SnS₂ (tin disulfide), 2D sheet, bilayer, 0° twist, S atop Sn by DFT (LDA) => VBM depth below vacuum 6.9 eV
LuTlPI, 2D sheet, bilayer, 0° twist, Tl atop Lu by rev-vdW-DF2 (remark: doubtful) => VBM depth below vacuum 5.5 eV
SnBiSbS4, sheet, two layers, parallel, S over S by rev-vdW-DF2 (remark: doubtful) => VBM depth below vacuum 6.0 eV
SnSe2, sheet, two layers, parallel, Se over Se by HSE06@PBE => VBM depth below vacuum 6.4 eV
CuI (copper(I) iodide), 2D sheet, parallel bilayer, I-on-I stacking by HSE03 => VBM depth below vacuum 5.4 eV
PtSSe, 2D sheet, bilayer, 0° twist, S atop Pt by DFT-PBE (remark: doubtful) => VBM depth below vacuum 4.9 eV
MgCl₂ (magnesium chloride), 2D sheet, parallel bilayer, Cl-on-Cl stacking by PBE+D4 => VBM depth below vacuum 8.2 eV
PtO₂ (platinum dioxide), 2D sheet, two monolayers stacked with a 180° twist, oxygen above deeper-lying oxygen by DFT-r2SCAN => VBM depth below vacuum 7.4 eV
SnZnTe₂, 2D sheet by PBE+D3(BJ) (remark: doubtful) => VBM depth below vacuum 5.6 eV
SnSSe, 2D sheet, 180°-twisted bilayer, Se-on-Se stacking by r2SCAN+D3(BJ) (remark: doubtful) => VBM depth below vacuum 6.7 eV
SbBiSeTe₂, 2D sheet, two monolayers stacked with a 180° twist, tellurium above selenium by PBE+D3(BJ) (remark: doubtful) => VBM depth below vacuum 4.8 eV
Sb₂SSeTe, 2D sheet, bilayer, 0° twist, Te atop S by r2SCAN+D3(BJ) (remark: doubtful) => VBM depth below vacuum 5.9 eV